DFT results

rhombohedral Ta$_{3}$C$_{2}$ (R$\bar{3}$c, No. 167) by DFT (r2SCAN) -> volume 13 Å3/atom
C14 Laves phase ScTc2 (P63/mmc) by PET-OMAD-S (machine-learned potential) -> volume 16 Å3/atom
orthorhombic BiYO$_{2}$Se (Cmcm, No. 63) by SG4 -> volume 18 Å3/atom
cubic SnFeOsZr (P$\bar{4}$3m, No. 215) by DFT (PBEsol) -> volume 16 Å3/atom
Ba2CuZn (Amm2) by DFT (PBEsol) -> volume 32 Å3/atom
Ca4Pd3Ag (Pmm2) by DFT (r2SCAN) -> volume 24 Å3/atom
rhombohedral GaFe$_{6}$ (R$\bar{3}$m, No. 166) by DFT (r2SCAN) -> volume 12 Å3/atom
orthorhombic CuMn$_{2}$V$_{6}$Ti$_{6}$ (Fmmm, No. 69) by DFT (r2SCAN) -> volume 14 Å3/atom
tetragonal Al$_{2}$Te$_{5}$ (I4/m, No. 87) by hybrid DFT (HSE06) -> volume 33 Å3/atom
orthorhombic FeMo$_{2}$ (Fmmm, No. 69) by DFT (PBEsol) (remark: doubtful: the cells may differ in a second way, such as a distortion that only some of them made, so their differences needn't come from the stated change) -> volume 14 Å3/atom
orthorhombic NiNa$_{2}$Se$_{2}$ (Cmc2$_{1}$, No. 36) by DFT (r2SCAN) -> volume 21 Å3/atom
BaMgAg2In (I-4m2) by DFT (r2SCAN) -> volume 27 Å3/atom
Cu3AgZn2Si2Te8 (C2) by SevenNet-l3i5 (machine-learned potential) -> volume 28 Å3/atom
rhombohedral Sc$_{2}$In$_{3}$La$_{3}$O$_{12}$ (R3, No. 146) by SevenNet-l3i5 (machine-learned potential) -> volume 15 Å3/atom
rhombohedral Al$_{4}$Au$_{3}$PdCa$_{4}$Ge$_{4}$ (R3m, No. 160) by DFT (r2SCAN) -> volume 21 Å3/atom
trigonal MoVP$_{2}$ (P$\bar{3}$m1, No. 164) by PET-MAD-S 1.6 (machine-learned potential) -> volume 14 Å3/atom
Ti3WRu4 (R-3m) by SevenNet-0 (machine-learned potential) -> volume 15 Å3/atom
antiperovskite Sr3SnO (Pm-3m) by DFT (r2SCAN) -> volume 27 Å3/atom
Cs2MgSi (Cmcm) by DFT (PBEsol) -> volume 40 Å3/atom
monoclinic Rh$_{4}$RuV (P2/m, No. 10) by hybrid DFT (HSE06) -> volume 13 Å3/atom
cubic SnAgSb (F$\bar{4}$3m, No. 216) by optB88-vdW -> volume 27 Å3/atom
Pb2CN2BrCl (Cm) by SG4 -> volume 22 Å3/atom
orthorhombic BaHOBr (Pnma, No. 62) by DFT (PBEsol) -> volume 21 Å3/atom
K2Zn2ScInCl12 (C2) by hybrid DFT (HSE06) -> volume 28 Å3/atom